Task: estimate the DFT (PBEsol) result for CsKLi4AsP (No. 25) (remark: doubtful).
Answer: hole effective mass m_h* harmonically averaged over directions 0.445 m_0

Task: estimate the WC result for Rb2Li4PSb (No. 25).
Answer: hole effective mass m_h* harmonically averaged over directions 0.351 m_0

Task: estimate the r2SCAN+SOC result for ordered Cs0.8K0.2H (No. 166) (remark: doubtful).
Answer: hole effective mass m_h* harmonically averaged over directions 0.793 m_0

Q: What does HISS give for BaSrHf2O6 (Imm2) (remark: doubtful)?
A: The hole effective mass m_h* harmonically averaged over directions is 2.089 m_0.

Q: What does MS1 give for Ca2SnS3 (P-3m1)?
A: The hole effective mass m_h* harmonically averaged over directions is 0.510 m_0.

Q: What does HSE12 give for VPtAl (No. 216) (remark: doubtful)?
A: The hole effective mass m_h* harmonically averaged over directions is 0.529 m_0.

Task: estimate the DFT-LDA result for Mg3Nb2O8 (No. 12) (remark: doubtful).
Answer: hole effective mass m_h* harmonically averaged over directions 3.633 m_0

Q: What does DFT-LDA give for Mg2CdZnS4 (No. 111)?
A: The hole effective mass m_h* harmonically averaged over directions is 0.485 m_0, the Hill shear modulus is 21.75 GPa, the VRH Young's modulus is 59.00 GPa, the frequency of the highest optical mode at Γ in the computed cell is 358.4 1/cm, the mixing energy relative to Mg3ZnS4 and Cd3ZnS4 in the P-43m structure is -1.161 meV atom⁻¹ and the Poisson's ratio ν_H in the Hill approximation is 0.356.

Q: What does DFT (r2SCAN) give for RbKZrF6 (P312) (remark: doubtful)?
A: The hole effective mass m_h* harmonically averaged over directions is 5.824 m_0.

Q: What does DFT (r2SCAN) give for CsKTl2O2 (No. 8) (remark: doubtful)?
A: The hole effective mass m_h* harmonically averaged over directions is 2.346 m_0.

Q: What does DFT-LDA give for BaTiN2 (No. 129)?
A: The hole effective mass m_h* harmonically averaged over directions is 0.720 m_0.

Task: estimate the r2SCAN+rVV10 result for ordered AlP0.4As0.6 (No. 160).
Answer: hole effective mass m_h* harmonically averaged over directions 0.317 m_0

Task: estimate the AM05 result for BaCaPCl (No. 160).
Answer: hole effective mass m_h* harmonically averaged over directions 0.870 m_0

Q: What does hybrid DFT (HSE06) give for CsRb2InBrCl3 (No. 6) (remark: doubtful)?
A: The hole effective mass m_h* harmonically averaged over directions is 2.477 m_0.

Q: What does r2SCAN+D3(BJ) give for Be2ZnCdSe4 (Pc)?
A: The hole effective mass m_h* harmonically averaged over directions is 0.435 m_0.

Q: What does BLYP give for HfSiC2 (No. 156)?
A: The hole effective mass m_h* harmonically averaged over directions is 0.934 m_0.

Task: estimate the hybrid DFT (HSE06) result for K4AgCl5 (No. 166) (remark: doubtful).
Answer: hole effective mass m_h* harmonically averaged over directions 2.361 m_0

Task: estimate the TASK result for NaAgS (P4/nmm).
Answer: hole effective mass m_h* harmonically averaged over directions 0.725 m_0

Task: estimate the DFT (r2SCAN) result for ordered Rb0.75Li0.25I2 (No. 8) (remark: doubtful).
Answer: hole effective mass m_h* harmonically averaged over directions 0.912 m_0

Task: estimate the BLYP result for ZrRhP (No. 216).
Answer: hole effective mass m_h* harmonically averaged over directions 0.362 m_0, Hill shear modulus 51.82 GPa, VRH Young's modulus 138.8 GPa, second-order elastic constant C11 191.9 GPa and second-order elastic constant C12 120.0 GPa

Task: estimate the DFT-LDA result for Ga3BP4 (No. 8).
Answer: hole effective mass m_h* harmonically averaged over directions 0.288 m_0, Hill shear modulus 62.67 GPa, VRH Young's modulus 156.3 GPa, frequency of the highest optical mode at Γ in the computed cell 624.2 1/cm, mixing energy relative to BP and GaP in the P63mc structure 169.3 meV atom⁻¹ and Poisson's ratio ν_H in the Hill approximation 0.247

Q: What does DFT (r2SCAN) give for Sr2LaSbO6 (No. 12)?
A: The hole effective mass m_h* harmonically averaged over directions is 1.789 m_0.

Q: What does hybrid DFT (HSE06) give for KNaZr2O6 (No. 8) (remark: doubtful)?
A: The hole effective mass m_h* harmonically averaged over directions is 6.122 m_0.

Task: estimate the mTASK result for MgSbSe2Br (No. 12).
Answer: hole effective mass m_h* harmonically averaged over directions 1.650 m_0

Task: estimate the DFT (r2SCAN) result for Lu2Zr2S7 (No. 227) (remark: doubtful).
Answer: hole effective mass m_h* harmonically averaged over directions 0.501 m_0

Q: What does r2SCAN+D3(BJ)-ATM give for CaHfSiO5 (C2/c) (remark: doubtful)?
A: The hole effective mass m_h* harmonically averaged over directions is 1.298 m_0.

Task: estimate the SCAN+rVV10 result for Na2TeO4 (No. 121) (remark: doubtful).
Answer: hole effective mass m_h* harmonically averaged over directions 6.555 m_0

Task: estimate the WC result for LiYPdPb (No. 216) (remark: doubtful: the gap is so narrow that the bands may be inverted).
Answer: hole effective mass m_h* harmonically averaged over directions 0.223 m_0

Q: What does DFT (PBEsol) give for KNaPH (P3m1)?
A: The hole effective mass m_h* harmonically averaged over directions is 1.021 m_0, the Hill shear modulus is 9.72 GPa, the VRH Young's modulus is 24.92 GPa, the second-order elastic constant C11 is 47.50 GPa and the second-order elastic constant C12 is 19.41 GPa.

Task: estimate the DFT-LDA result for AlIn3Si2S2 (No. 5).
Answer: hole effective mass m_h* harmonically averaged over directions 0.213 m_0

Task: estimate the r2SCAN+D3(BJ) result for Se5S3 (No. 1).
Answer: hole effective mass m_h* harmonically averaged over directions 0.892 m_0, frequency of the highest optical mode at Γ in the computed cell 417.2 1/cm and enthalpy of mixing ΔH_mix with respect to pure C2221 sulfur and C2221 selenium 23.17 meV atom⁻¹

Task: estimate the hybrid DFT (HSE06) result for Ca2Al2S5 (No. 46) (remark: doubtful).
Answer: hole effective mass m_h* harmonically averaged over directions 0.631 m_0